{"formula": "Ta2Li", "sg": "P2_1/m", "case": "under 20 GPa", "xc": "r²SCAN", "longest Li bond length in the first coordination shell [Å]": 3.392, "change in cell volume [%]": -17.49}